How well do first-principles methods describe Ce4Sb3 (I-43d)?

### Band gap
| source | value | notes |
|---|---|---|
| r2SCAN meta-GGA | 0.00 eV | calculated |
| r2SCAN+rVV10 | 0.00 eV | calculated |
| lab | 0 eV | Th3P4 type, a metal, no gap |